crystal	symmetry	functional	enthalpy of mixing ΔH$_{mix}$ from the Imm2 end members Mg$_2$Zn$_3$O$_5$ and Mg$_2$Cd$_3$O$_5$ [meV atom⁻¹]
orthorhombic Mg$_2$Zn$_2$CdO$_5$	Imm2	PBEsol	4.702